Calculated properties

PBEsol predicts that LiAgF4 in #14 (+1.5% uniaxial strain along [100]) (remark: doubtful) has a hole mass (harmonic mean over directions) of 4.473 m_e. r2SCAN predicts that ThReB4 in #65 (+2% biaxial strain in the (001) plane) has a density of states within about 0.4 eV of the Fermi level of 0.253 states/eV per atom, an energy relative to the unstrained cell of 14.06 meV/atom and a mean in-plane stress, positive in tension of 9.708 GPa. PBEsol gives SiSn in P2/c a density of states within about 0.2 eV of the Fermi level of 0.452 states/eV per atom and a mean Fermi velocity of 9.341 10⁵ m/s. PET-OMat-S (machine-learned potential) predicts that AgCl in #221 has an energy relative to the Cmcm structure of 105.9 meV/atom.